CaLa2Gd2MgSi2O12 (space group I41/acd, no. 142)
functional: DFT (r2SCAN)
rigidity modulus: 56 GPa
tensile modulus: 146 GPa

NaGdOs3Si3 (space group P4/nmm, no. 129)
functional: DFT (r2SCAN)
ρ: 9.73 g/cm³
decomposition energy (negative if stable): 23 meV/atom
E_coh per atom: 5.98 eV atom⁻¹
electronic density of states at the Fermi level N(EF): 0.29 per eV per atom

Ag13Cu10Te3I21(010) slab (space group Pmm2, no. 25)
functional: r2SCAN+rVV10
specific surface energy: 0.17 J m⁻²

CoRhGa2 (space group P4/mmm, no. 123), interstitial H
functional: DFT (r2SCAN)
binding energy of a single interstitial H atom: -0.84 eV
lattice volume expansion due to a single hydrogen interstitial: 3.9 Å^3
change in total cell magnetisation on addition of one hydrogen atom: 0.00 μB

Y8Th4Co5Al(010) slab (space group Immm, no. 71)
functional: DFT (r2SCAN)
adsorption energy of intact CH4 (r²SCAN): -0.14 eV

NaDyO2 (space group R-3m, no. 166)
functional: r2SCAN+rVV10
electron band mass: 0.63 m_0

K2Ag (space group P63/mmc, no. 194)
functional: r2SCAN+rVV10
calculated Eg: 0.00 eV

ThOs2P2 (space group C2/c, no. 15)
functional: DFT (r2SCAN)
total magnetic moment per atom: 0.00 Bohr magnetons per atom

MgZr3N4 (space group I4/mmm, no. 139)
functional: DFT (r2SCAN)
rigidity modulus: 174 GPa
tensile modulus: 421 GPa

Ga2Al2GeSb2Te (space group C2, no. 5)
functional: r2SCAN+rVV10
hydrogenic donor binding energy: 12.4 meV
aB* of a hydrogen-like donor: 41.6 angstrom
static dielectric constant for point-charge screening: 13.8

Zn12ScZrTi4O7N11 (space group Pc)
functional: hybrid DFT (HSE06)
total magnetic moment per atom: 0.00 Bohr magnetons per atom

AlSi3C3N (space group Pmn21), carriers: holes
functional: HSE06 with spin-orbit coupling where it matters, averaged at 300 K
average hole effective mass (HSE06): 0.69 m_0